DFT (LDA) predicts that vacancy-compensated Be-doped zinc-blende GaN (6.25% of cation sites substituted, 2.08% of N sites vacant) (zero external stress, random alloy modelled by one Ga$_{45}$Be$_3$N$_{47}$ SQS) (remark: not checked against measurements) has an energy referenced to the wurtzite polymorph of -5.4 meV per formula unit. HSE06 on r²SCAN+rVV10 geometries gives ZB Al$_{0.67}$Sc$_{0.33}$N:Mg,O (8.33% of cations replaced by Mg, 8.33% of anions by O) (zero external stress, random alloy modelled by one Al$_{28}$Sc$_{16}$Mg$_4$N$_{44}$O$_4$ SQS) (remark: not checked against measurements) an energy referenced to the wurtzite polymorph of 121.7 meV per formula unit. r²SCAN+rVV10 gives ZB AlN containing 12.5% zinc and 12.5% hafnium (cation basis) (zero external stress, random alloy modelled by one Al$_{36}$Zn$_6$Hf$_6$N$_{48}$ SQS) (remark: not checked against measurements) an energy referenced to the wurtzite polymorph of 27.8 meV per formula unit. r²SCAN+rVV10 gives rs-GaN with 8.33 cation% Zn and 8.33 cation% Si (zero external stress, random alloy modelled by one Ga$_{40}$Zn$_4$Si$_4$N$_{48}$ SQS) (remark: this method missed its lab check) an energy referenced to the wurtzite polymorph of 842.2 meV per formula unit. HSE06 on r²SCAN+rVV10 geometries predicts that ZB AlN containing 12.5% magnesium and 12.5% hafnium (cation basis) (zero external stress, random alloy modelled by one Al$_{36}$Mg$_6$Hf$_6$N$_{48}$ SQS) (remark: not checked against measurements) has an energy referenced to the wurtzite polymorph of 57.5 meV per formula unit. r²SCAN+rVV10 predicts that Sc-substituted GaN in the zinc blende structure, with a Sc cation site fraction of 16.7% (zero external stress, random alloy modelled by one Ga$_{40}$Sc$_8$N$_{48}$ SQS) (remark: not checked against measurements) has an energy referenced to the wurtzite polymorph of 17.6 meV per formula unit. DFT-r2SCAN gives zinc blende ZnO doped with Ti on 2.08% of cation sites, charge-compensated by cation vacancies on 2.08% of cation sites (zero external stress, random alloy modelled by one Zn$_{46}$TiO$_{48}$ SQS) (remark: not checked against measurements) an energy referenced to the wurtzite polymorph of 20.0 meV per formula unit. r²SCAN+rVV10 predicts that zincblende GaN containing compensating cation vacancies (4.17% of cation sites) and nitrogen vacancies (4.17% of nitrogen sites) (unstrained Ga$_{46}$N$_{46}$ supercell) (remark: not checked against measurements) has an energy referenced to the wurtzite polymorph of 27.2 meV per formula unit.